PW91 predicts that NiAs-type SnCu has a formation energy of 0.0 eV/atom.
GGA-PBEsol gives HfSnSe4 (space group I-4) a formation energy of -0.6 eV/atom.
LAK predicts that Zr3NbN4 (space group Pm-3m, #221) (remark: doubtful: it includes the strain energy of another functional's geometry) has a formation energy of -1.6 eV/atom.
PET-OMat-S (machine-learned potential) predicts that sphalerite ZnTe has a formation energy of -0.5 eV/atom. In the lab, it shows a formation enthalpy of -28.1 kcal/mol (298 K).
GGA-PBE gives K4HBr3 (space group Pm-3m, #221) a formation energy of -1.5 eV/atom.
PET-OMAD-S (machine-learned potential) predicts that NbRu3Al2 (space group P-3m1, #164) has a formation energy of -0.7 eV/atom.
LDA gives B2 LiMg (space group Pm-3m, #221) a formation energy of -0.1 eV/atom.
r²SCAN gives hexagonal ReB2 (space group P63/mmc, #194) a formation energy of -0.5 eV/atom.